Simulation summary

PBE0-D3(BJ)/SMD//B3LYP-D4 predicts that the aqueous cleavage of the Ge-Ge bond of GeH3-GeH3 (a cluster model of germanium) by F⁻ with NH4⁺ (3 further explicit waters, etchant at 1 mol/L, its parts already together, direct path with no adduct) (remark: this method missed its lab check) has a Gibbs energy of the reactant complex relative to the separated reactants (25 °C) of 27.0 kJ/mol, a Gibbs energy of the first intermediate relative to the separated reactants (with the bond broken and a new group on the center, 25 °C) of 136.1 kJ/mol, a Gibbs energy of the second intermediate relative to the separated reactants (with the bond broken and a new group on the center, 25 °C) of 141.6 kJ/mol, a Gibbs energy of the third transition state relative to the separated reactants (H transfer, 25 °C) of 151.1 kJ/mol and a Gibbs energy of the product complex relative to the separated reactants (25 °C) of 73.8 kJ/mol. DFT-PBEsol predicts that the band of the Si-N stretch of NH2 bonded to Si (4 modes per cell) at the reacting site before the step N-H* + MoO2Cl2 → N-MoO2Cl* + HCl on Si(100)-(2×1), with one NH2 and one H on each dimer, and every NH2 on the same side of the row (1.2 nm² cell) has a mean length of the stretching bonds of 1.751 Å.